Simulation summary

CaWMnP2 (I-4m2), -2% uniaxial strain along [100] | MVS | density of states within about 0.2 eV of the Fermi level: 0.489 states/eV per atom | spin polarisation near the Fermi level: -14.05 % | largest spin moment on one atom: 3.156 μB
tetragonal WZrGe (P4/nmm, no. 129) | r²SCAN | theoretical band gap: 0.00 eV
trigonal Cd6S2SeTe3 (P3m1, no. 156), -0.8% biaxial strain in the (10-10) plane | HSE | theoretical band gap: 0.88 eV
rhombohedral Ni2Co4Fe (R3m, no. 160), -1.5% biaxial strain in the (0001) plane, other dimensions held | GGA-PBEsol | mean distance to the nearest neighbour: 2.413 Å | shortest distance from Ni to its first shell of neighbours: 2.413 Å | longest distance from Ni to its first shell of neighbours: 2.452 Å
tetragonal Pb2HfBaO6 (P4mm, no. 99) | r²SCANh | theoretical band gap: 1.51 eV
trigonal Al2Cr6O (P-3m1, no. 164) | PBEsol+SOC | theoretical band gap: 0.00 eV
tetragonal CrCs4Se4 (I-42m, no. 121), on the lattice of Cs4CrTe4 | MS2 | net moment: 0.22 μB/atom
K2TaNbO6 (Cm), +2% uniaxial strain along [001], other dimensions held | r²SCAN+D3(BJ)-ATM | theoretical smallest direct gap: 3.128 eV
orthorhombic V2HfN (Cmmm, no. 65), on the lattice of HfTi2N | GGA-PBEsol | density of states within about 0.2 eV of the Fermi level: 1.094 states/eV per atom | mean Fermi velocity: 2.137 10⁵ m/s | spin polarisation near the Fermi level: 8.62 % | largest spin moment on one atom: 0.274 μB
orthorhombic Pb2SiO4 (Pnma, no. 62) | SCAN | hole mass (harmonic mean over directions): 1.569 m_e
monoclinic Hg2Sr3P4 (C2/m, no. 12) | r²SCAN | lowest optical phonon at the zone centre (negative if imaginary): 50.18 cm⁻¹
orthorhombic Ni5Zn (Cmmm, no. 65) | rVV10 | volume: 11.4 Å³/atom
tetragonal Al4NiCoRu2 (P4/mmm, no. 123) | r²SCAN | volume: 12.5 Å³/atom
Ga3As2Se (P-3m1) | GGA-PBEsol | density of states within about 0.2 eV of the Fermi level: 0.363 states/eV per atom
monoclinic PbNiK2O4 (P2/m, no. 10) | GGA-PBEsol (remark: doubtful: the gap is so narrow that the bands may be inverted) | hole mass (harmonic mean over directions): 1.681 m_e
tetragonal ordered LaPd2Ga0.5Al1.5 (P-4m2, no. 115) | PET-OMat-S (machine-learned potential) | shear modulus (Hill average): 14.34 GPa | Young's modulus (Hill average): 40.90 GPa | elastic constant C11: 129.9 GPa | elastic constant C12: 59.73 GPa | elastic constant C13: 83.04 GPa | elastic constant C33: 118.3 GPa
monoclinic GaCrSe3 (P2_1/m, no. 11), spins ferromagnetic | r²SCAN+rVV10 | hole mass (harmonic mean over directions): 0.593 m_e | largest spin moment on one atom: 3.140 μB
tetragonal CrTi4N4 (I4/m, no. 87) | PBEsol+DMFT | largest lasting moment of a d shell in the paramagnet: 0.891 μB | largest instantaneous moment of a d shell: 2.157 μB | mass enhancement of the quasiparticles: 1.612
monoclinic ordered Zr0.5Ti1.5CoNiGe2 (Pm, no. 6) | GGA-PBEsol | theoretical band gap: 0.00 eV
monoclinic HgPb3Te4 (C2/c, no. 15), P1 order with 42% unlike pairs | r²SCAN | hole mass (harmonic mean over directions): 0.272 m_e | energy relative to the C2/m order: 0.665 meV/atom
hexagonal CuRbSe (P6_3/mmc, no. 194) | GGA-PBEsol | elastic constant C33: 53.56 GPa | elastic constant C44: 17.18 GPa | median energy of the optical transitions: 3.339 eV | Poisson's ratio (Hill average): 0.252 | longitudinal speed of sound in a polycrystal: 3.792 km/s | transverse speed of sound in a polycrystal: 2.185 km/s
orthorhombic Ni5Fe (Cmmm, no. 65) | MGGAC | density of states within about 0.2 eV of the Fermi level: 0.628 states/eV per atom | spin polarisation near the Fermi level: -53.52 % | largest spin moment on one atom: 3.167 μB
rhombohedral Ga7NP3As3 (R3m, no. 160) | SevenNet-0 (machine-learned potential) | volume: 20.7 Å³/atom
Pd2PTe3 (P-3m1) | r²SCAN (remark: without LO-TO splitting) | top optical phonon: 245 cm-1